First-principles data

When Bi2PdY [P4/nmm] is calculated with vdW-DF3-opt2, the average DOS within approximately ±0.2 eV of the Fermi level is 0.553 states/eV per atom.
We ran GGA-PBEsol on the (100) surface of GaIn4Te5 [Immm] (t_film = 8.6 Å) (remark: doubtful: this method may have relaxed the cell to another structure than the given one) and found that its average DOS within approximately ±0.2 eV of the Fermi level is 0.468 states/eV per atom.